Compound & System & Method & Remark & Result \\
\hline
m-HfO2 & interstitial Ir atom, most favourable atomic arrangement for each defect charge & r2SCAN & the supercell may bias an open shell's anisotropy; not checked against measurements & lowest principal elastic dipole moment at charge +2 and EF = Ev (positive sign: defect expands the lattice) 4.9 eV; middle of the three eigenvalues of the elastic dipole P, charge state q = +2, Fermi level pinned at the VBM, P > 0 for expansion 14.8 eV; largest principal value of the elastic dipole tensor in charge state +2 with the Fermi level at the VBM (positive for lattice expansion) 19.2 eV \\
4H-SiC & interstitial Co atom, most favourable atomic arrangement for each defect charge & r2SCAN & not checked against measurements & lowest principal elastic dipole moment at charge -1 and EF = Ev (positive sign: defect expands the lattice) 9.9 eV; middle of the three eigenvalues of the elastic dipole P, charge state q = -1, Fermi level pinned at the VBM, P > 0 for expansion 9.9 eV; largest principal value of the elastic dipole tensor in charge state -1 with the Fermi level at the VBM (positive for lattice expansion) 14.7 eV \\